beta-Si3N4, boron on the silicon site paired with titanium on the silicon site (B_{Si}–Ti_{Si}), charge -1, Cs symmetry, local vibrational mode: the 3rd highest of 3, mostly of atoms other than the defect's B, in a phonon gap by r2SCAN (remark: may lie within the host's longitudinal optical band) => share of the mode's kinetic energy (on a nearby Si, the lower in share of 2 such) 0.03
GaN, antisite nitrogen on the gallium sublattice (N_{Ga}), charge +1, C3v symmetry, local vibrational mode: the 5th highest of 5, 2-fold degenerate, in a phonon gap by r2SCAN => share of the mode's kinetic energy (on an N 1.48 Å from the defect's N) 0.20, share of the mode's kinetic energy (on an N 1.49 Å from the defect's N) 0.19, share of the mode's kinetic energy (on an N 1.51 Å from the defect's N) 0.18, share of the mode's kinetic energy (on the defect's N) 0.17
wurtzite AlN (space group P63mc), Sc on Al's site next to interstitial H, charge +1, Cs symmetry, local vibrational mode: the 2nd highest of 3, a bend or wag of H across its bond to N by r2SCAN => share of the mode's kinetic energy (on the defect's H) 0.88, angle of the motion from the c axis (for the defect's H) 19 degrees
InGaZnO4 (space group P2/m, #10), gallium-site vacancy paired with hydrogen at an interstitial site (V_{Ga}–H_{i}), Ga and Zn ordered in rows, charge -2, Cs symmetry, local vibrational mode: the 2nd highest of 3, a bend or wag of H across its bond to O by r2SCAN => share of the mode's kinetic energy (on the defect's H) 0.94, share of the mode's kinetic energy (on an O 0.98 Å from the defect's H) 0.04
sinoite (Si2N2O), boron on the silicon site paired with a nitrogen-site vacancy (B_{Si}–V_{N}), charge 0, C1 symmetry, local vibrational mode: the 2nd highest of 2, mostly of atoms other than the defect's B, in a phonon gap by r2SCAN (remark: may lie within the host's longitudinal optical band) => share of the mode's kinetic energy (on a nearby Si, the higher in share of 2 such) 0.25, share of the mode's kinetic energy (on an O 1.38 Å from the defect's B) 0.22, share of the mode's kinetic energy (on an N 1.47 Å from the defect's B) 0.10, share of the mode's kinetic energy (on a nearby Si, the lower in share of 2 such) 0.10, share of the mode's kinetic energy (on the defect's B) 0.09, share of the mode's kinetic energy (on an N 1.49 Å from the defect's B) 0.07
monoclinic ZrO2 (space group P2_1/c, #14), nitrogen on the oxygen site (N_{O}), charge +4, at a 3-fold site of O, C1 symmetry, local vibrational mode: the highest of 2 by r2SCAN => share of the mode's kinetic energy (on the defect's N) 0.61, share of the mode's kinetic energy (on an O 1.35 Å from the defect's N) 0.25, share of the mode's kinetic energy (on an O 1.37 Å from the defect's N) 0.14
α-Al2O3 (space group R-3c), C on Al's site next to C on Al's site, charge +2, Ci symmetry, local vibrational mode: the 2nd highest of 6, shared by the defect's C and C by r2SCAN => share of the mode's kinetic energy (on one of the defect's two C) 0.37, share of the mode's kinetic energy (on the other of the defect's two C) 0.36, share of the mode's kinetic energy (on an O 1.27 Å from the defect's C, the higher in share of 2 such) 0.11, share of the mode's kinetic energy (on an O 1.27 Å from the defect's C, the lower in share of 2 such) 0.11, angle of the motion from the c axis (for one of the defect's two C) 87 degrees
quartz (SiO2) (space group P3_221, #154), carbon on the silicon site paired with sodium at an interstitial site (C_{Si}–Na_{i}), charge +1, C1 symmetry, local vibrational mode: the 4th highest of 5, in a phonon gap by r2SCAN => share of the mode's kinetic energy (on an O 1.36 Å from the defect's C) 0.03, angle of the motion from the c axis (for the defect's C) 54 degrees